DFT results

CaLaIrCo (space group Amm2); HSE12s; largest single-site spin moment (m_max) 1.949 Bohr magnetons
ReTe2Cl12 (space group P-1), -2.4% uniaxial deformation along [001]; hybrid DFT (HSE06); largest single-site spin moment (m_max) 2.549 Bohr magnetons